Calculated properties

* HfVF6 in R-3: DFT (r2SCAN) net magnetic moment μ 0.00 μB per atom
* boron subphosphide in Cmce: DFT (r2SCAN) ρ_calc 2.49 g/cc, energy relative to competing phases -94 meV per atom, crystal binding energy relative to isolated atoms 6.12 eV per atom [experimental value: B6P (boron carbide type, R-3m): density = 2.599 g/cm³ (300 K, pycnometric)]
* Ta(CN2)N in Pmn21: r2SCAN+rVV10 ρ_calc 6.63 g/cc, energy relative to competing phases 139 meV per atom, crystal binding energy relative to isolated atoms 6.66 eV per atom
* LaYGa2O6 in C2/c: DFT (r2SCAN) computed smallest valence-to-conduction band separation at the same k-point 3.95 eV
* Fe2Ge (100) in Pbcm: r2SCAN+rVV10 work function φ 4.58 eV
* TaMoO4 in Cmmm: DFT (r2SCAN) computed electronic band gap 0.10 eV
* Hf7Si in C2/m: DFT (r2SCAN) formation enthalpy -0.24 eV per atom
* V2CN in P63/mmc: DFT (r2SCAN) volume 8.8 Å3/atom